Formula; Symmetry; Functional; Volume [Å³ per atom]
Fe2GeAs3; P21; r2SCAN; 16